Computed values

Within r2SCAN+D3(BJ), monoclinic V2W2S5Te3 in Pm, No. 6 (-2.25% isotropic strain within the (100) plane) is found to have a D(E) averaged from about 0.4 eV below to about 0.4 eV above EF of 0.507 states/eV per atom, an E_strained − E_unstrained of 7.355 meV atom⁻¹ and an avg. in-plane stress (+ = tension) of -2.592 GPa.
Within PBEsol+SOC, tetragonal Ag2NiPd9 in P4/mmm, No. 123 (-1% isotropic strain within the (001) plane) is found to have a D(E) averaged from about 0.4 eV below to about 0.4 eV above EF of 1.258 states/eV per atom and a magnitude of the largest atomic orbital magnetic moment of 0.096 Bohr magnetons.
Ba3CaSn2O9 in P-3m1 (-3% biaxial strain in the (10-10) plane) was studied in MS2, where its D(E) averaged from about 0.4 eV below to about 0.4 eV above EF equals 0.775 states/eV per atom.
Ta2Ir5RuGe4 in I4/mmm (+0.8% biaxial strain in the (001) plane) was studied in HSE06, where its D(E) averaged from about 0.4 eV below to about 0.4 eV above EF equals 0.296 states/eV per atom, its E_strained − E_unstrained equals 2.903 meV atom⁻¹ and its avg. in-plane stress (+ = tension) equals 3.797 GPa.
Within PBEsol, cubic Ni5CoO8 in F-43m, No. 216 (remark: doubtful) is found to have a D(E) averaged from about 0.4 eV below to about 0.4 eV above EF of 0.472 states/eV per atom, a spin polarisation of the electronic states near the Fermi level of -77.09 % and a maximum site-projected spin moment of 2.234 Bohr magnetons.
tetragonal Fe3RuTi4 in I4/mmm, No. 139 (I4/mmm configuration, 42% heteroatomic pairs) was studied in PBEsol, where its D(E) averaged from about 0.4 eV below to about 0.4 eV above EF equals 0.469 states/eV per atom and its total-energy difference E − E(ordered P4/mmm) equals 2.073 meV atom⁻¹.
Within r2SCAN, cubic Al2Mo3C in P4_132, No. 213 (-1.5% isotropic strain within the (110) plane) is found to have a D(E) averaged from about 0.4 eV below to about 0.4 eV above EF of 0.610 states/eV per atom, an E_strained − E_unstrained of 8.004 meV atom⁻¹ and an avg. in-plane stress (+ = tension) of -6.580 GPa.
Within PBEsol, monoclinic Ni6PdPtSi4 in Pm, No. 6 is found to have a D(E) averaged from about 0.4 eV below to about 0.4 eV above EF of 0.363 states/eV per atom.
Within PBEsol, tetragonal Cu3IrSc4 in I4/mmm, No. 139 (I4/mmm configuration, 42% heteroatomic pairs) is found to have a D(E) averaged from about 0.4 eV below to about 0.4 eV above EF of 0.720 states/eV per atom and a total-energy difference E − E(ordered P4/mmm) of -15.38 meV atom⁻¹.
Within LAK, monoclinic Au5Cr in C2/m, No. 12 is found to have a D(E) averaged from about 0.4 eV below to about 0.4 eV above EF of 0.341 states/eV per atom and a maximum site-projected spin moment of 3.915 Bohr magnetons.
Cr2NiAg in P4/mmm was studied in r2SCAN, where its D(E) averaged from about 0.4 eV below to about 0.4 eV above EF equals 1.097 states/eV per atom, its Hill shear modulus equals 53.61 GPa, its Young's modulus E in the Hill approximation equals 138.3 GPa, its highest Γ-point phonon frequency of the simulation cell equals 237.7 cm⁻¹, its maximum site-projected spin moment equals 3.453 Bohr magnetons and its orbital magnetic moment of the most magnetic element equals -0.005 Bohr magnetons.
NiSe2 in Pa-3 was studied in OFR2, where its D(E) averaged from about 0.4 eV below to about 0.4 eV above EF equals 0.663 states/eV per atom.
orthorhombic Zr2SSe3 in Pmm2, No. 25 was studied in EV93, where its D(E) averaged from about 0.4 eV below to about 0.4 eV above EF equals 0.354 states/eV per atom.
monoclinic MnBPb in P2_1/m, No. 11 (UUDD spin arrangement) was studied in r2SCAN, where its D(E) averaged from about 0.4 eV below to about 0.4 eV above EF equals 0.565 states/eV per atom and its maximum site-projected spin moment equals 3.517 Bohr magnetons.
Within PBEsol, monoclinic NiCoFe8Mn4 in C2, No. 5 (remark: doubtful) is found to have a D(E) averaged from about 0.4 eV below to about 0.4 eV above EF of 1.302 states/eV per atom, a spin polarisation of the electronic states near the Fermi level of 1.73 % and a maximum site-projected spin moment of 1.548 Bohr magnetons.
Within HSE06, ZrSn3S7Te in P3m1 is found to have a D(E) averaged from about 0.4 eV below to about 0.4 eV above EF of 0.121 states/eV per atom.